Te₃Se₅ [Pm3̄m, cubic] was studied in PET-OMAD-S (machine-learned potential), where its bulk modulus K equals 70 GPa.
CaMgCl4 [C2/m] was studied in PBE+D3(BJ), where its bulk modulus K equals 19 GPa.
ZnCdGa₄O₈ [F4̄3m, cubic] was studied in GFN1-xTB (tight binding), where its bulk modulus K equals 87 GPa.
Within DFT (PBE), zinc-blende Sn₀.₅Si₀.₅ is found to have a bulk modulus K of 55 GPa.
Within DFT (PBEsol), InGaAl₂SbAs₃ [Pm, monoclinic] is found to have a bulk modulus K of 60 GPa.
Within DFT (r2SCAN), InGaSbP [R3m] is found to have a bulk modulus K of 60 GPa.
Within PET-MAD-S 1.6 (machine-learned potential), ZrTi₂N₃ [Immm, orthorhombic] is found to have a bulk modulus K of 240 GPa.
Within PET-OMat-S (machine-learned potential), Ti₂CrN₃ [Immm, orthorhombic] is found to have a bulk modulus K of 241 GPa.
half-Heusler YPtSb was studied in DFT (PBE), where its bulk modulus K equals 96 GPa.
Within PET-OMat-S (machine-learned potential), W₂MoN₃ [P3m1, trigonal] is found to have a bulk modulus K of 285 GPa.
Within MACE-MPA-0 (machine-learned potential), InPb₃Al₈ [P3̄m1, trigonal] is found to have a bulk modulus K of 44 GPa.
Within SevenNet-0 (machine-learned potential), ZnCdSe₂O₆ [P2₁/c, monoclinic] is found to have a bulk modulus K of 72 GPa.
YAlIn₂N₄ [Cmmm, orthorhombic] was studied in PET-OMat-S (machine-learned potential), where its bulk modulus K equals 171 GPa.
ordered Mo₀.₂₅W₀.₇₅O₃ [Im3̄m, cubic] was studied in DFT (PBE), where its bulk modulus K equals 227 GPa.
Pb₄CdTe₅ [I4/m, tetragonal] was studied in PET-OMAD-S (machine-learned potential), where its bulk modulus K equals 42 GPa.
CsRbNa₂Be₂F₈ [P3, trigonal] was studied in PET-MAD-S 1.6 (machine-learned potential), where its bulk modulus K equals 30 GPa.
KSn₂SiP₃ [Pmc2₁, orthorhombic] was studied in PET-OMAD-S (machine-learned potential), where its bulk modulus K equals 21 GPa.
Within DFT (PBEsol), ordered Sn₀.₂₅Si₀.₇₅ [C2/m, monoclinic] is found to have a bulk modulus K of 76 GPa.
Within MACE-MPA-0 (machine-learned potential), HfTaSi4 [C2/m] is found to have a bulk modulus K of 165 GPa.
ordered Ga₀.₈Al₀.₂P [I4̄, tetragonal] was studied in PET-OMAD-S (machine-learned potential), where its bulk modulus K equals 79 GPa.
Ru₂CoCuAl₈ [P4/mmm, tetragonal] was studied in PET-OMat-S (machine-learned potential), where its bulk modulus K equals 114 GPa.
Within DFT (PBE), phenacite-type Ge₃N₄ is found to have a bulk modulus K of 174 GPa. As measured, Ge3N4 (P63/m) has a bulk modulus of 218 GPa (β).
ordered HfS₁.₅Se₀.₅ [Cm, monoclinic] was studied in PBEsol+D3(BJ), where its bulk modulus K equals 47 GPa.
Within PET-OMAD-S (machine-learned potential), Ca₄In₄Sb₃As [R3m, rhombohedral] is found to have a bulk modulus K of 39 GPa.
HfTiV2Si8 [Cm] was studied in PET-OMat-S (machine-learned potential), where its bulk modulus K equals 142 GPa.
Within DFT (PBE), InGaO₃ [R3m, rhombohedral] is found to have a bulk modulus K of 168 GPa.
Within DFT (PBEsol), W [Im3̄m, cubic] is found to have a bulk modulus K of 325 GPa. When it is measured, the bulk modulus is 310 GPa (soft).
Within DFT (r2SCAN), ScAl₂InN₄ [Pmmm, orthorhombic] is found to have a bulk modulus K of 227 GPa.
SnPbSi₄Ge₆ [C222, orthorhombic] was studied in GFN1-xTB (tight binding), where its bulk modulus K equals 69 GPa.
Y₄CaCdSe₈ [F4̄3m, cubic] was studied in PET-MAD-S 1.6 (machine-learned potential), where its bulk modulus K equals 52 GPa.
MgGeO3 [Cm] was studied in MACE-MPA-0+D3(BJ) (machine-learned potential), where its bulk modulus K equals 120 GPa. Experimentally, MgGeO3 (ilmenite, R-3) has a bulk modulus of 195 GPa (powder, isothermal, diamond anvil cell XRD).
Within MACE-MPA-0 (machine-learned potential), Al₂NP [P3m1, trigonal] is found to have a bulk modulus K of 118 GPa.